Compound; Space group; Case; Method; Remark; Result
Zn₂SnO₄; #91; silver atom occupying a zinc lattice site, lattice site of multiplicity 4 and Wyckoff letter a, bonded to 6 O, bond lengths averaging 2.13 Å; DD-RSH-CAM; this charge state isn't settled; "shortest Ag–O bond length, q = +2 1.98 angstrom; silver displacement from the lattice site in the +2 charge state 0.09 angstrom; shortest Ag–O bond length, q = +1 2.12 angstrom; silver displacement from the lattice site in the +1 charge state 0.07 angstrom; shortest Ag–O bond length, q = 0 2.14 angstrom; silver displacement from the lattice site in the 0 charge state 0.05 angstrom"
Pb2ZrTiO6; R3m; Ag on Zr's site; r2SCAN meta-GGA; this charge state isn't settled; "shortest Ag–O bond length, q = -1 2.00 angstrom; silver displacement from the lattice site in the -1 charge state 0.16 angstrom"
MgZnO2; Pmc21; Ag on Mg's site, an ordered alloy; HSE06 hybrid DFT; -; "shortest Ag–O bond length, q = +1 2.09 angstrom; silver displacement from the lattice site in the +1 charge state 0.15 angstrom; shortest Ag–O bond length, q = 0 2.08 angstrom; silver displacement from the lattice site in the 0 charge state 0.27 angstrom; shortest Ag–O bond length, q = -1 2.28 angstrom; silver displacement from the lattice site in the -1 charge state 0.19 angstrom"
MgAl2O4 spinel; Fd-3m; Ag on Mg's site; HSE06 hybrid DFT; -; "shortest Ag–O bond length, q = +2 2.01 angstrom; silver displacement from the lattice site in the +2 charge state 0.01 angstrom; shortest Ag–O bond length, q = +1 2.02 angstrom; silver displacement from the lattice site in the +1 charge state 0.08 angstrom; shortest Ag–O bond length, q = 0 2.05 angstrom; silver displacement from the lattice site in the 0 charge state 0.02 angstrom"
rhombohedral BaTiO₃; #160; silver atom occupying a titanium lattice site; HSE06 hybrid DFT; -; "shortest Ag–O bond length, q = -3 2.27 angstrom; silver displacement from the lattice site in the -3 charge state 0.08 angstrom"
HfO₂; #29; silver interstitial defect; DD-RSH-CAM; this charge state isn't settled; shortest Ag–O bond length, q = -5 2.20 angstrom
tetragonal PbTiO3; P4mm; Ag on Pb's site; HSE06 hybrid DFT; this charge state isn't settled; "shortest Ag–O bond length, q = +1 1.96 angstrom; silver displacement from the lattice site in the +1 charge state 1.28 angstrom; shortest Ag–O bond length, q = -1 2.58 angstrom; silver displacement from the lattice site in the -1 charge state 0.04 angstrom"